{"formula": "La₄Sn₃Sb₈ (401̄)", "sg": "C2/m", "xc": "r2SCAN+rVV10", "work function φ [eV]": 4.19}
{"formula": "PtHg₂ (100)", "sg": "P4/mmm", "xc": "GGA-PBE", "work function φ [eV]": 4.34}
{"formula": "CaDySi", "sg": "Pnma", "case": "(201) surface", "xc": "r²SCAN", "work function φ [eV]": 2.90}
{"formula": "Zr₂MoRh (110)", "sg": "Fm3̄m", "xc": "r2SCAN+rVV10", "work function φ [eV]": 4.26}
{"formula": "Ba₂Sc₂Cu₁₃ (0001)", "sg": "P3̄m1", "xc": "r²SCAN", "work function φ [eV]": 2.11}
{"formula": "B2 YIr (211)", "sg": "Pm3̄m", "xc": "GGA-PBE", "work function φ [eV]": 3.18}
{"formula": "half-Heusler LuNiSb (110)", "case": "no spin", "xc": "r2SCAN+rVV10", "work function φ [eV]": 3.78}
{"formula": "YReB₂ (110)", "sg": "Pnma", "xc": "r2SCAN+rVV10", "work function φ [eV]": 3.62}
{"formula": "rock-salt YS (100)", "sg": "Fm3̄m", "xc": "r2SCAN+rVV10", "work function φ [eV]": 2.32}
{"formula": "LaAl₂Ge₂ (0001)", "sg": "P3̄m1", "xc": "r²SCAN", "work function φ [eV]": 4.26}
{"formula": "Yb₃GeO (001)", "sg": "Pnma", "xc": "r2SCAN+rVV10", "work function φ [eV]": 2.71}
{"formula": "AcIr₂B₂ (111)", "sg": "Fddd", "xc": "GGA-PBE", "work function φ [eV]": 2.37}
{"formula": "PtBe (100)", "sg": "P4/mmm", "xc": "GGA-PBE", "work function φ [eV]": 4.66}
{"formula": "PbCe2N2", "sg": "I4/mmm", "case": "(103) surface", "xc": "r²SCAN", "work function φ [eV]": 3.43}
{"formula": "RaBaPt₂P₂ (101̄)", "sg": "P2₁", "xc": "r²SCAN", "work function φ [eV]": 1.81}
{"formula": "CaThSi₂ (001)", "sg": "Pmmn", "xc": "r2SCAN+rVV10", "work function φ [eV]": 2.12}
{"formula": "Pd₂BiTe (112̄2)", "sg": "P6̄m2", "xc": "r²SCAN", "work function φ [eV]": 4.42}
{"formula": "rock-salt YbTe (100)", "xc": "r2SCAN+rVV10", "work function φ [eV]": 2.94}
{"formula": "ThHfSb (001)", "sg": "I4/mmm", "xc": "r²SCAN", "work function φ [eV]": 2.52}
{"formula": "IrPtGe (011)", "sg": "Pnma", "xc": "r²SCAN", "work function φ [eV]": 5.09}
{"formula": "TlZrTe2", "sg": "R-3m", "case": "(0001) surface", "xc": "r2SCAN+rVV10", "work function φ [eV]": 2.97}
{"formula": "HfV2", "sg": "I41/amd", "case": "(301) surface", "xc": "r²SCAN", "work function φ [eV]": 3.68}
{"formula": "ZrAlSi (112)", "sg": "I4₁/amd", "xc": "r²SCAN", "work function φ [eV]": 3.91}
{"formula": "Ag₃Sb (010)", "sg": "Pmmn", "xc": "r²SCAN", "work function φ [eV]": 4.36}